We ran LDA on AgTlVF6 (F-43m) and found that its density of states within about 0.2 eV of the Fermi level is 0.908 states/eV per atom, its spin polarisation near the Fermi level is 100 % and its largest spin moment on one atom is 1.020 μB.
We ran LDA on Cd6Si2NF (Fm-3m) and found that its density of states within about 0.2 eV of the Fermi level is 0.402 states/eV per atom.
We ran rSCAN on Zr3O (P6322) (at 20 GPa) and found that its density of states within about 0.2 eV of the Fermi level is 0.543 states/eV per atom.
We ran PBEsol on Hf2VIn (P4/mmm) (biaxial ε_∥ = -0.5%, (001) plane) and found that its density of states within about 0.2 eV of the Fermi level is 1.051 states/eV per atom, its mean Fermi velocity is 2.876 10⁵ m/s, its energy relative to the unstrained cell is 0.339 meV/atom and its mean in-plane stress, positive in tension is -0.547 GPa.
When BaPd2Ga (R-3m) (biaxial ε_∥ = -0.5%, (0001) plane) is calculated with PBEsol, the density of states within about 0.2 eV of the Fermi level is 0.469 states/eV per atom, the mean Fermi velocity is 5.073 10⁵ m/s, the energy relative to the unstrained cell is 0.600 meV/atom and the mean in-plane stress, positive in tension is -0.679 GPa.
We ran rev-vdW-DF2 on CdO (Fm-3m) and found that its density of states within about 0.2 eV of the Fermi level is 0.265 states/eV per atom, its mean Fermi velocity is 2.219 10⁵ m/s, its shear modulus (Hill average) is 47.04 GPa, its Young's modulus (Hill average) is 126.2 GPa, its elastic constant C11 is 199.2 GPa and its elastic constant C12 is 98.64 GPa.
We ran r2SCAN on AgTlO2 (R-3m) (biaxial ε_∥ = +1.2%, (11-20) plane) and found that its density of states within about 0.2 eV of the Fermi level is 0.219 states/eV per atom, its mean Fermi velocity is 2.135 10⁵ m/s, its energy relative to the unstrained cell is 2.523 meV/atom and its mean in-plane stress, positive in tension is 2.197 GPa.
When Cd2InVAs4 (I-4) is calculated with LDA, the density of states within about 0.2 eV of the Fermi level is 0.214 states/eV per atom.